Calculated properties

[r²SCAN] La2MgZn3Ge4 [P-4m2]: small-sphere absorption in water over the 400–700 nm range = 11 μm²/μm³, small-sphere absorption in water over the 700–1350 nm range = 5.2 μm²/μm³
[r²SCAN] CaPtCuAl5 [Imm2, #44]: ρλ along the worst axis = 19.4 ×10⁻¹⁶ Ω m²